We ran DFT-r2SCAN on Ni<sub>3</sub>SbAs in Pnma, orthorhombic and found that its bulk modulus is 135 GPa.

When Y3BiO6 in R-3 is calculated with DFT-r2SCAN, the energy of formation is -3.1 eV per atom.

We ran DFT-r2SCAN on K2BeSiH6 in P3m1 and found that its volume is 17 Å³ per atom.

When Sc3HfC2 in P-3m1 is calculated with DFT-r2SCAN, the density is 5.43 g/cm³, the energy above competing phases is 26 meV/atom, the cohesive energy is 6.24 eV/atom and the states at Fermi level is 0.35 per eV per atom.

We ran a learned potential, on a structure that the potential relaxed and DFT didn't on ZrGaBi in P4/nmm, tetragonal and found that its volume by a learned potential, on a structure that it relaxed and DFT didn't is 22.46 Å³ per atom, its formation energy by a learned potential, on a structure that it relaxed and DFT didn't is -0.348 eV per atom and its energy above rivals by a learned potential, on a structure that it relaxed and DFT didn't is 150 meV per atom.

When BaLaPt50 in R-3 is calculated with DFT-r2SCAN, the energy of formation is 0.0 eV per atom.

When Cs<sub>2</sub>CaZrTe<sub>4</sub> in P2/m, monoclinic is calculated with DFT-r2SCAN, the energy of formation is -1.4 eV per atom.

We ran DFT-r2SCAN on Na<sub>9</sub>O<sub>3</sub>(PO<sub>4</sub>) in I4/m, tetragonal and found that its energy of formation is -1.8 eV per atom.